monoclinic RaN₂ (C2/c) was studied in r²SCAN, where its formation energy equals -0.54 eV/atom. Within r²SCAN, tetragonal SnPd₆Cr (P4/mmm) is found to have a formation energy of -0.31 eV/atom. tetragonal In₂MgY₃ (P4/mmm) was studied in r²SCAN, where its formation energy equals -0.47 eV/atom. rhombohedral CdSrTl₂Cl₆ (R3̄) was studied in r2SCAN+rVV10, where its formation energy equals -1.76 eV/atom. monoclinic ZrK₂Br₄Cl₂ (C2/m) was studied in r2SCAN+rVV10, where its formation energy equals -1.98 eV/atom. Ca3SnTe4 (Cmmm) was studied in r2SCAN+rVV10, where its formation energy equals -1.49 eV/atom. Within r2SCAN+rVV10, cubic InAgFr₂I₆ (Fm3̄m) is found to have a formation energy of -1.02 eV/atom. trigonal InRbSiO₄ (P31c) was studied in r²SCAN, where its formation energy equals -2.36 eV/atom. GdAmV2O8 (I-4m2) was studied in r²SCAN, where its formation energy equals -3.13 eV/atom. Within r²SCAN, K3Na2NpO6 (C2/m) is found to have a formation energy of -2.23 eV/atom. Within r2SCAN+rVV10, tetragonal BiSr₂Cs₂As (P4mm) is found to have a formation energy of -0.95 eV/atom. Within r²SCAN, orthorhombic CrRaN₂ (Cmce) is found to have a formation energy of -0.88 eV/atom. Within r²SCAN, orthorhombic Al₅GaZn₂ (Cmcm) is found to have a formation energy of 0.09 eV/atom. Lu(OH)Se (P21/m) was studied in r²SCAN, where its formation energy equals -2.12 eV/atom. monoclinic SnFeLi₄O₆ (C2) was studied in r2SCAN+U, where its formation energy equals -1.97 eV/atom. rhombohedral CuY₈Se₄S₃ (R3̄m) was studied in r²SCAN, where its formation energy equals -1.91 eV/atom. Within r²SCAN, tetragonal Au₂MnMg (P4/mmm) is found to have a formation energy of -0.46 eV/atom. monoclinic PuSm₃Pm₂N₆ (C2/m) was studied in r²SCAN, where its formation energy equals -1.70 eV/atom. Within r2SCAN+U, monoclinic ZnVO₅P (C2/c) is found to have a formation energy of -2.36 eV/atom. orthorhombic NiYb₃ (Pnma) was studied in r²SCAN, where its formation energy equals -0.18 eV/atom. rhombohedral Th₃LiCs₃Te₈ (R3̄m) was studied in r2SCAN+rVV10, where its formation energy equals -1.39 eV/atom. Within r²SCAN, Y4FeBi (C2/c) is found to have a formation energy of -0.30 eV/atom. tetragonal In₁₂MgSr₂ (P4/nbm) was studied in r²SCAN, where its formation energy equals -0.28 eV/atom. Within r²SCAN, orthorhombic Fe₃NbB₂ (Cmmm) is found to have a formation energy of -0.16 eV/atom. orthorhombic Al₂Au₅Ca (Immm) was studied in r²SCAN, where its formation energy equals -0.49 eV/atom. Within r²SCAN, orthorhombic Ti₅Ge (Cmmm) is found to have a formation energy of -0.27 eV/atom. Within r²SCAN, monoclinic ZnCu₅ (C2/m) is found to have a formation energy of -0.04 eV/atom. Within r2SCAN+U, La3Al2MoO9 (P-3m1) is found to have a formation energy of -3.38 eV/atom. rhombohedral Zn₇Pd₂Hf₃ (R3̄m) was studied in r²SCAN, where its formation energy equals -0.35 eV/atom. tetragonal NaRbN₄ (I4₁/amd) was studied in r²SCAN, where its formation energy equals -0.14 eV/atom. Within r²SCAN, rhombohedral Mg₂Sr₂Ba₃ (R3̄m) is found to have a formation energy of 0.01 eV/atom. Within r²SCAN, tetragonal CrZrP (I4/mmm) is found to have a formation energy of -0.98 eV/atom.